Simulation summary

ZnRh<sub>2</sub>Se<sub>4</sub> (Fd-3m), nitrogen substituting for selenium (N<sub>Se</sub>) by r2SCAN with HSE06 band edges → number of singly occupied orbitals in the +1 charge state 0.00, number of singly occupied orbitals in the 0 charge state 1, number of singly occupied orbitals in the -1 charge state 0.00
BaSb2B2O7 (R32), Sn on Sb's site by r2SCAN with HSE06 band edges → number of singly occupied orbitals in the +1 charge state 0.00, number of singly occupied orbitals in the 0 charge state 1, number of singly occupied orbitals in the -1 charge state 0.00
nordenskiöldine (CaSn(BO<sub>3</sub>)<sub>2</sub>), boron vacancy (V<sub>B</sub>) by r2SCAN with HSE06 band edges (remark: further charges may be stable) → number of singly occupied orbitals in the +3 charge state 0.00, number of singly occupied orbitals in the +2 charge state 1, number of singly occupied orbitals in the +1 charge state 0.00, number of singly occupied orbitals in the -2 charge state 1, number of singly occupied orbitals in the -3 charge state 0.00
B-Ta<sub>2</sub>O<sub>5</sub>, silver in an interstitial position (Ag<sub>i</sub>) by r2SCAN with HSE06 band edges (remark: further charges may be stable) → number of singly occupied orbitals in the +2 charge state 1, number of singly occupied orbitals in the +1 charge state 0.00
Al<sub>6</sub>Ge<sub>5</sub> (R-3c), nitrogen substituting for germanium (N<sub>Ge</sub>), Wyck. 12c, x/a = 0, y/b = 0, z/c = 0.14 by r2SCAN with HSE06 band edges (remark: further charges may be stable) → number of singly occupied orbitals in the +1 charge state 0.00, number of singly occupied orbitals in the 0 charge state 1, number of singly occupied orbitals in the -2 charge state 1, number of singly occupied orbitals in the -3 charge state 0.00
Ga(IO<sub>3</sub>)<sub>3</sub> (P6<sub>3</sub>), chlorine substituting for oxygen (Cl<sub>O</sub>), Wyck. 6c, x/a = 0.05, y/b = 0.22, z/c = 0.89 by r2SCAN with HSE06 band edges → number of singly occupied orbitals in the +1 charge state 0.00, number of singly occupied orbitals in the 0 charge state 1, number of singly occupied orbitals in the -1 charge state 0.00
Ba2PtZrO6 (Fm-3m), Nb on Zr's site by r2SCAN with HSE06 band edges (remark: further charges may be stable) → number of singly occupied orbitals in the +1 charge state 0.00, number of singly occupied orbitals in the 0 charge state 1
Ba2TiSi2O8 (P4bm), K on Ba's site by r2SCAN with HSE06 band edges (remark: further charges may be stable) → number of singly occupied orbitals in the 0 charge state 1, number of singly occupied orbitals in the -1 charge state 0.00
KZr(HPO<sub>4</sub>)(PO<sub>4</sub>) (P2/c), native potassium interstitial (K<sub>i</sub>) by r2SCAN with HSE06 band edges (remark: further charges may be stable) → number of singly occupied orbitals in the +1 charge state 0.00, number of singly occupied orbitals in the 0 charge state 1
BaAu2P4 (Fddd), P vacancy by r2SCAN with HSE06 band edges → number of singly occupied orbitals in the +1 charge state 0.00, number of singly occupied orbitals in the 0 charge state 1, number of singly occupied orbitals in the -1 charge state 0.00
CaP (P-62m), sulfur substituting for phosphorus (S<sub>P</sub>), 4h site at (1/3, 2/3, 0.2) by r2SCAN with HSE06 band edges (remark: further charges may be stable) → number of singly occupied orbitals in the 0 charge state 1, number of singly occupied orbitals in the -1 charge state 0.00
alpha-GeTe (R3m), Zr on Ge's site by r2SCAN+rVV10 with HSE06 band edges (remark: further charges may be stable) → number of singly occupied orbitals in the +2 charge state 0.00, number of singly occupied orbitals in the +1 charge state 1
c-Si, ruthenium in an interstitial position (Ru<sub>i</sub>) by r2SCAN with HSE06 band edges → number of singly occupied orbitals in the +1 charge state 1, number of singly occupied orbitals in the 0 charge state 2, number of singly occupied orbitals in the -1 charge state 1
Li<sub>8</sub>PbO<sub>6</sub> (R-3), oxygen vacancy (V<sub>O</sub>) by r2SCAN with HSE06 band edges (remark: further charges may be stable) → number of singly occupied orbitals in the +2 charge state 0.00, number of singly occupied orbitals in the +1 charge state 1, number of singly occupied orbitals in the 0 charge state 0.00
M-type LuTaO<sub>4</sub>, native tantalum interstitial (Ta<sub>i</sub>) by r2SCAN with HSE06 band edges → number of singly occupied orbitals in the +5 charge state 0.00, number of singly occupied orbitals in the +3 charge state 0.00, number of singly occupied orbitals in the +2 charge state 1, number of singly occupied orbitals in the +1 charge state 0.00, number of singly occupied orbitals in the 0 charge state 1, number of singly occupied orbitals in the -1 charge state 0.00
Y<sub>4</sub>Hf<sub>3</sub>O<sub>12</sub> (P-1), native oxygen interstitial (O<sub>i</sub>) by r2SCAN with HSE06 band edges → number of singly occupied orbitals in the +2 charge state 0.00, number of singly occupied orbitals in the +1 charge state 1, number of singly occupied orbitals in the 0 charge state 0.00, number of singly occupied orbitals in the -2 charge state 0.00
hexagonal La<sub>2</sub>O<sub>3</sub> (P-3m1), chromium substituting for lanthanum (Cr<sub>La</sub>) by r2SCAN with HSE06 band edges → number of singly occupied orbitals in the -3 charge state 4
KBi2CuS4 (Cmc21), Pb on Bi's site, site 4a at 0 0.35 0.21 by r2SCAN with HSE06 band edges (remark: further charges may be stable) → number of singly occupied orbitals in the 0 charge state 1, number of singly occupied orbitals in the -1 charge state 0.00
BaMgO<sub>2</sub> (P4/nmm), nitrogen substituting for oxygen (N<sub>O</sub>), Wyck. 2c, x/a = 0.25, y/b = 0.25, z/c = 0.66 by r2SCAN with HSE06 band edges → number of singly occupied orbitals in the +1 charge state 2, number of singly occupied orbitals in the 0 charge state 1, number of singly occupied orbitals in the -1 charge state 0.00
LiMg<sub>2</sub>RuH<sub>7</sub> (P6<sub>3</sub>/mmc), native ruthenium interstitial (Ru<sub>i</sub>) by r2SCAN with HSE06 band edges → number of singly occupied orbitals in the +4 charge state 0.00, number of singly occupied orbitals in the +2 charge state 0.00, number of singly occupied orbitals in the +1 charge state 1, number of singly occupied orbitals in the 0 charge state 2, number of singly occupied orbitals in the -2 charge state 0.00, number of singly occupied orbitals in the -3 charge state 1
CuGePS (R3m), antisite germanium on the copper sublattice (Ge<sub>Cu</sub>) by r2SCAN with HSE06 band edges (remark: further charges may be stable) → number of singly occupied orbitals in the +3 charge state 0.00, number of singly occupied orbitals in the +2 charge state 1, number of singly occupied orbitals in the +1 charge state 0.00
CaAl<sub>2</sub>SiO<sub>6</sub> (Cc), aluminum vacancy (V<sub>Al</sub>), crystallographic site 4a located at 0.01, 0.41, 0.52 by r2SCAN with HSE06 band edges → number of singly occupied orbitals in the -2 charge state 1, number of singly occupied orbitals in the -3 charge state 0.00
stannite Cu<sub>2</sub>CdSnSe<sub>4</sub>, antisite tin on the copper sublattice (Sn<sub>Cu</sub>) by r2SCAN with HSE06 band edges (remark: further charges may be stable) → number of singly occupied orbitals in the +3 charge state 0.00, number of singly occupied orbitals in the +2 charge state 1, number of singly occupied orbitals in the +1 charge state 0.00
monoclinic ScGa7N8 (Cm, No. 8), europium on the scandium site by r2SCAN with HSE06 band edges → number of singly occupied orbitals in the +1 charge state 5, number of singly occupied orbitals in the 0 charge state 6, number of singly occupied orbitals in the -1 charge state 7